Calculations on Be$_3$VN$_3$ (No. 187) with r2SCAN yield a calculated band gap E$_g$ of 0.96 eV.

Calculations on CdInAlGeP$_4$ (No. 82) with HSE06 yield a calculated band gap E$_g$ of 1.76 eV.

With r2SCAN, we obtain for V$_5$As$_4$ (No. 87) a calculated band gap E$_g$ of 0.00 eV.

With r²SCAN+rVV10, we obtain for Ba3AgAu (Pnma) a calculated band gap E$_g$ of 0.00 eV.

Calculations on BiMg16As7N24 (Pm) with r²SCANh yield a calculated band gap E$_g$ of 3.20 eV.

Calculations on RhAsSe (No. 198) with r²SCAN+rVV10 yield a calculated band gap E$_g$ of 1.10 eV.

Calculations on Hf7SnV8W4O48 (P1) with HSE06 yield a calculated band gap E$_g$ of 4.70 eV.

Calculations on SrAs$_2$O$_6$ (No. 162) with HSE06 yield a calculated band gap E$_g$ of 5.73 eV.

Calculations on Na$_2$Sn(SH)$_6$ (No. 148) with HSE06 yield a calculated band gap E$_g$ of 3.27 eV.

Calculations on HgZn$_2$Be$_2$S$_5$ (No. 13) with HSE06 yield a calculated band gap E$_g$ of 3.00 eV.

With HSE06, we obtain for YAl3I12 (R3c) a calculated band gap E$_g$ of 2.61 eV.

Calculations on BST50 (No. 15) with HSE06 yield a calculated band gap E$_g$ of 5.94 eV. Experiment gives Ba0.5Sr0.5TiO3 (alloy, Pm-3m) an optical gap of 3.2 eV (film, spin-coated at 8000 rpm on Si(100), annealed 850 C, reflectance Tauc plot).

With r2SCAN, we obtain for Ag$_7$PtF$_4$ (No. 156) (spin-restricted) a calculated band gap E$_g$ of 0.00 eV.

Calculations on manganese metasilicate (No. 15) with HSE06 yield a calculated band gap E$_g$ of 4.21 eV.

Calculations on TaNb$_8$C$_3$P$_5$SBr (No. 156) with r²SCAN+D4 yield a calculated band gap E$_g$ of 0.00 eV.

With r2SCAN, we obtain for BaWS4 (Pnma) a calculated band gap E$_g$ of 1.78 eV.